DFT results

HSE06 on r2SCAN geometries gives an In atom (bonded to 5 O at 2.06 to 2.38 Å) in amorphous indium zinc oxide with an atomic In:Zn ratio of 2:1 (no defects, quench #4) (remark: such values missed their lab check, which had only other elements; a learned potential made the glass) a ¹¹⁵In NQCC (C_Q) of -336 MHz.
rev-vdW-DF2 gives the band of the torsion of OH bonded to Si (the higher in wavenumber of 2 such; one mode per cell) at the reacting site after the step Hf-O-H* + InMe3 → Hf-O-InMe2* + CH4 (earlier: HfCl4 binds at O-H and loses Cl as HCl, then H2O replaces the grafted group's Cl with OH, releasing HCl (three times)) on SiO2(101) (α-cristobalite, 4.9 single silanols/nm²) (slab model with a cell area of 1.6 nm²) (remark: not checked against measurements; the product may have lower forms) an IR intensity per cell with the field normal to the surface of 0.6 km/mol.
r2SCAN on HSE06 geometries predicts that Hf on Al's site next to Zn on Al's site in wurtzite AlN [P63mc] (charge -1, spin 1/2, about Cs symmetry, nucleus: N with 4 Al at 1.87 to 1.90 Å, 3.66 Å from the atom with the most spin, mean of 2 alike) (remark: in a test radical the isotropic part was over 25% off the all-electron value) has an a_iso(¹⁴N) of 15.7 MHz and a ¹⁴N dipolar HFCC A_dip (A∥ = A_iso + 2A_dip) of 1.09 MHz.
DFT-PBEsol predicts that the band of the skeletal bend at N bonded to two C and two Ir (mixed with the antisymmetric Ir-N stretch of N bonded to two C and two Ir; skeletal bend at Ir bonded to 9 Ir and N; the 2nd highest in wavenumber of 3 such; one mode per cell) at the reacting site before the step SiMe3* → SiMe2* + Me* (earlier: SiMe3(NMe2) dissociates at its bond to NMe2) on uncovered (111) face of iridium (slab model with a cell area of 1.0 nm²) (remark: such values missed their lab check in r2SCAN+rVV10) has a harm. freq. of 421 cm^-1.
r2SCAN on r2SCAN+rVV10 geometries predicts that the reaction C-C + HBr → C-Br + H-C of one molecule with one C-C bond in amorphous carbon hydrogenated to 36 at.% H (model composition C96H54) (one typical site, d(C–C) = 1.58 Å, attacked C bound to 2 H + 2 C, leaving C to 1 H + 3 C, ∠(attacked–leaving–neighbor) = 101°, 106°, 113°) (remark: the same calculation in r2SCAN+rVV10 missed its lab check on reaction energies; the glass is a bond-switching model) has an energy of reaction from the separated gas molecule and glass, negative when energetically favored of 0.26 eV.
DFT-r2SCAN predicts that a Ga vacancy next to an interstitial F atom (V_Ga–F_i) in gallium nitride (net spin moment: 1 μB for charge +1, 2 μB for charge 0) (remark: the spin is unsure; may be a broken-symmetry spin state; the same atoms are lower as another defect; such values missed their lab check) has a 0 K emission peak width (FWHM) for capture of a CBM electron by the +1 charge state of 0.32 eV.
BEEF-vdW on rescaled rev-vdW-DF2 geometries gives subsurface interstitial Cl under the Ni-terminated δ-Ni2Si(100) surface (axes b < a < c, 1.9 Cl atoms/nm², most stable site 2.15 to 4.3 Å deep) (remark: the same calculation in rev-vdW-DF2 missed its lab check on pure metals; the clean slab may be magnetic; a whole plane shifted sideways, so it may depend on the slab's size; metastable, as a structure with a displaced host atom lies over 1 eV lower) an absorption energy of chlorine with respect to gaseous HCl minus half a molecule of H2 (negative values are exothermic) of 6.41 eV.
LAK ΔSCF on r2SCAN geometries predicts that an In atom (with a share of the trapped electrons; neighbours O at 2.18, 2.25, 2.25 and 2.26 Å; nearest metal In at 3.08 Å; 1.91 Å from the defect) at an O vacancy with one H 3.8 Å away (charge -1; as H on metal; the missing O was bonded to 3 In; the metals nearest to the vacant site are In at 1.8 Å, In at 1.9 Å, In at 2.2 Å, In at 3.5 Å and In at 3.5 Å) in amorphous In2O3 (a-In2O3) (remark: not checked against measurements; a learned potential made the glass; it may ionize in a larger cell; metals trap two of the electrons, and in HSE06 such forms are almost never as stable as charge +1; without the cell's charged background, about 0.2 eV higher per unit of positive charge) has an In 3d core-level shift (CLS) from the mean In binding energy in the pristine film of -0.49 eV.
HSE06 on r2SCAN+rVV10 geometries predicts that double-layer MoSSe with AbA BcB stacking order and Se-terminated outer surfaces (planes Se, Mo, S, S, Mo, Se) (compressed along the stacking direction at 4 GPa, stacking written bottom first, anions in caps) (remark: not checked against measurements) has a theoretical Eg of 1.02 eV.
optB88-vdW//rev-vdW-DF2 gives the reaction Al(CH3CH(CH2)CH3)(iPr-amd)* → Al(CH3CH(CH2)CH3)* + iPr-amd* on Al-terminated Ni2Al3(10-11) (iPr-amd: N,N'-diisopropylacetamidinate) (remark: this method puts whole depositions too far uphill) a reaction energy with each species adsorbed separately of -0.06 eV.
ωB97M-V/SMD//B3LYP-D4 predicts that the second transition state in the aqueous cleavage of the In-As bond of In(OH)2(H2O)-AsH2 (a cluster model of InAs) by water (1 further explicit water, in pure water, hydrolysis; at this point: In-As breaks) has a WBI of the In–As bond to the leaving group of 0.19, an IAO partial charge of the central In of 1.52 e and a charge of the departing As atom in the intrinsic atomic orbital basis of 0.18 e.
DFT-r2SCAN predicts that an O atom (bonded to 1 Ga and 3 Zn; 3.99 Å from the defect) at interstitial H (charge -1; as a hydroxyl; nearest metals Zn at 2.5 Å, Zn at 2.6 Å, Zn at 2.7 Å, Zn at 2.8 Å and Zn at 2.9 Å) in amorphous gallium zinc oxide with an atomic Ga:Zn ratio of 1:5 (remark: not checked against measurements; a learned potential made the glass; metals trap two of the electrons, and in HSE06 such forms are almost never as stable as charge +1; includes a lasting rearrangement of the glass; without the cell's charged background, about 0.2 eV higher per unit of positive charge; with the core hole its sign may differ) has an initial-state chemical shift of the O 1s binding energy from its mean in the defect-free film of 0.45 eV and a defect-induced initial-state shift in the O 1s binding energy of the same atom of 0.28 eV.